Calculated properties

| Formula | Space group | Theory | Result |
|---|---|---|---|
| Ca6PtBi2 | P-62m | r2SCAN+rVV10 | average QTAIM charge of Ca 1.30 e; average QTAIM charge of Pt -3.37 e; average QTAIM charge of Bi -2.21 e |
| Li2FeCrP2O8 | P21/m | r2SCAN+U | average QTAIM charge of Li 0.91 e; average QTAIM charge of Fe 1.54 e; average QTAIM charge of Cr 1.55 e; average QTAIM charge of P 3.85 e; average QTAIM charge of O -1.58 e |
| NiMo9Si6 | I-42m | r2SCAN | average QTAIM charge of Mo 0.35 e; average QTAIM charge of Ni -0.24 e; average QTAIM charge of Si -0.49 e |
| Ag2PO4 | P-1 | r2SCAN | average QTAIM charge of Ag 0.89 e; average QTAIM charge of P 3.85 e; average QTAIM charge of O -1.41 e |
| MoW2S6 | P-6m2 | r2SCAN+rVV10 | average QTAIM charge of W 1.46 e; average QTAIM charge of Mo 1.31 e; average QTAIM charge of S -0.70 e |
| NaHfO5P | C2/c | r2SCAN | average QTAIM charge of Na 0.90 e; average QTAIM charge of Hf 2.78 e; average QTAIM charge of P 3.89 e; average QTAIM charge of O -1.51 e |
| Zn2Pt3Ti | P-3m1 | r2SCAN | average QTAIM charge of Ti 1.66 e; average QTAIM charge of Pt -0.96 e; average QTAIM charge of Zn 0.61 e |
| chromium aluminum carbide MAX phase | - | r2SCAN | average QTAIM charge of Cr 0.60 e; average QTAIM charge of Al 0.32 e; average QTAIM charge of C -1.52 e |